r2SCAN meta-GGA gives trivanadium tetrasulfide in C2/m, monoclinic a ΔH_f of -1.3 eV/atom.
B3LYP gives Y8V7MoO32 in I-4, tetragonal a ΔH_f of -3.3 eV/atom.
r2SCAN meta-GGA gives Bi7Zn16InV8O48 in P1, triclinic a ΔH_f of -1.9 eV/atom.
r2SCAN meta-GGA gives LaPdSn2 in Cmcm, orthorhombic a ΔH_f of -0.8 eV/atom.
r2SCAN meta-GGA predicts that Zn17W18MoN36 in P-3m1, trigonal has a ΔH_f of -0.4 eV/atom.
r2SCAN meta-GGA predicts that GdTiSbO6 in P312, trigonal has a ΔH_f of -2.8 eV/atom.
HSE06 hybrid DFT predicts that Cu3SbTe4 in I-42m, tetragonal has a ΔH_f of -0.2 eV/atom.
r2SCAN meta-GGA gives DyPaO4 in P4/mmm, tetragonal a ΔH_f of -4.0 eV/atom.
r2SCAN meta-GGA predicts that ordered Hf0.75Zr0.25O2 in P1, triclinic has a ΔH_f of -3.8 eV/atom.
r2SCAN meta-GGA gives Ti2VPd in P4_2/mmc, tetragonal a ΔH_f of -0.3 eV/atom.
r2SCAN meta-GGA gives Ni5Pd4 in I4/mmm, tetragonal a ΔH_f of 0.0 eV/atom.
r2SCAN meta-GGA predicts that Ti4SnN2 in Cmcm, orthorhombic has a ΔH_f of -1.2 eV/atom.